Calculated properties

F2 O2 Sr2 (C2/m); r2SCAN; Sr rms displacement from equilibrium along a, ⟨u_a²⟩^(1/2), at 298 K: 0.085 Å; rms displacement of Sr along the b axis at 298 K: 0.083 Å; rms vibrational amplitude of strontium in the c direction at 298 K: 0.081 Å; O rms displacement from equilibrium along a, ⟨u_a²⟩^(1/2), at 298 K: 0.099 Å; rms displacement of O along the b axis at 298 K: 0.092 Å; rms vibrational amplitude of oxygen in the c direction at 298 K: 0.110 Å
Ge1 Mg2 S4 (I$\bar{4}$2m); r2SCAN; rms vibrational amplitude of magnesium in the c direction at 298 K: 0.140 Å; u$_{rms}$,⊥c(Mg, 298 K): 0.114 Å; rms vibrational amplitude of germanium in the c direction at 298 K: 0.103 Å; u$_{rms}$,⊥c(Ge, 298 K): 0.107 Å; rms vibrational amplitude of sulfur in the c direction at 298 K: 0.132 Å; u$_{rms}$,⊥c(S, 298 K): 0.114 Å
Ba1 Mn2 O4 (P2$_{1}$/m); r2SCAN+U; Ba rms displacement from equilibrium along a, ⟨u_a²⟩^(1/2), at 298 K: 0.099 Å; rms displacement of Ba along the b axis at 298 K: 0.090 Å; rms vibrational amplitude of barium in the c direction at 298 K: 0.077 Å; Mn rms displacement from equilibrium along a, ⟨u_a²⟩^(1/2), at 298 K: 0.061 Å; rms displacement of Mn along the b axis at 298 K: 0.092 Å; rms vibrational amplitude of manganese in the c direction at 298 K: 0.069 Å
CuAl$_{2}$O$_{4}$ (copper aluminate) (Cm); r2SCAN; Cu rms displacement from equilibrium along a, ⟨u_a²⟩^(1/2), at 298 K: 0.080 Å; rms displacement of Cu along the b axis at 298 K: 0.077 Å; rms vibrational amplitude of copper in the c direction at 298 K: 0.072 Å; Al rms displacement from equilibrium along a, ⟨u_a²⟩^(1/2), at 298 K: 0.061 Å; rms displacement of Al along the b axis at 298 K: 0.063 Å; rms vibrational amplitude of aluminum in the c direction at 298 K: 0.064 Å
Ag1 Ga5 S4 Se4 (P$\bar{4}$2m); r2SCAN; rms vibrational amplitude of sulfur in the c direction at 298 K: 0.102 Å; u$_{rms}$,⊥c(S, 298 K): 0.098 Å
F10 Gd3 Rb1 (P6$_{3}$mc); r2SCAN; rms vibrational amplitude of rubidium in the c direction at 298 K: 0.158 Å; u$_{rms}$,⊥c(Rb, 298 K): 0.131 Å; rms vibrational amplitude of gadolinium in the c direction at 298 K: 0.072 Å; u$_{rms}$,⊥c(Gd, 298 K): 0.073 Å; rms vibrational amplitude of fluorine in the c direction at 298 K: 0.112 Å; u$_{rms}$,⊥c(F, 298 K): 0.114 Å
Ba3 Hf2 O5 S2 (I4/mmm); r2SCAN; rms vibrational amplitude of sulfur in the c direction at 298 K: 0.075 Å; u$_{rms}$,⊥c(S, 298 K): 0.082 Å
CsEr2Ag3Te5 (Cmcm); r2SCAN+rVV10; Cs rms displacement from equilibrium along a, ⟨u_a²⟩^(1/2), at 298 K: 0.144 Å; rms displacement of Cs along the b axis at 298 K: 0.138 Å; rms vibrational amplitude of cesium in the c direction at 298 K: 0.139 Å; Ag rms displacement from equilibrium along a, ⟨u_a²⟩^(1/2), at 298 K: 0.149 Å; rms displacement of Ag along the b axis at 298 K: 0.144 Å; rms vibrational amplitude of silver in the c direction at 298 K: 0.161 Å
Cu$_{2}$ZnSiSe$_{4}$ (copper zinc silicon selenide) (Pmn2$_{1}$); r2SCAN; Cu rms displacement from equilibrium along a, ⟨u_a²⟩^(1/2), at 298 K: 0.128 Å; rms displacement of Cu along the b axis at 298 K: 0.129 Å; rms vibrational amplitude of copper in the c direction at 298 K: 0.119 Å; Zn rms displacement from equilibrium along a, ⟨u_a²⟩^(1/2), at 298 K: 0.117 Å; rms displacement of Zn along the b axis at 298 K: 0.115 Å; rms vibrational amplitude of zinc in the c direction at 298 K: 0.111 Å
RbOH·H$_{2}$O (Cmc2$_{1}$); r2SCAN; H rms displacement from equilibrium along a, ⟨u_a²⟩^(1/2), at 298 K: 0.183 Å; rms displacement of H along the b axis at 298 K: 0.196 Å; rms vibrational amplitude of hydrogen in the c direction at 298 K: 0.191 Å
Cr1 Cs1 O7 P2 (P2$_{1}$/c); r2SCAN+U; P rms displacement from equilibrium along a, ⟨u_a²⟩^(1/2), at 298 K: 0.067 Å; rms displacement of P along the b axis at 298 K: 0.068 Å; rms vibrational amplitude of phosphorus in the c direction at 298 K: 0.065 Å; O rms displacement from equilibrium along a, ⟨u_a²⟩^(1/2), at 298 K: 0.095 Å; rms displacement of O along the b axis at 298 K: 0.095 Å; rms vibrational amplitude of oxygen in the c direction at 298 K: 0.097 Å
Ta (P-421m); r2SCAN; rms vibrational amplitude of tantalum in the c direction at 298 K: 0.069 Å; u$_{rms}$,⊥c(Ta, 298 K): 0.064 Å